compound  space group  functional  energy of formation [eV/atom]
Ac2Cu2O5  Pbam  DFT (r2SCAN)  -2.39
Cs2Ag2GeS4  Fddd  r2SCAN+rVV10  -0.72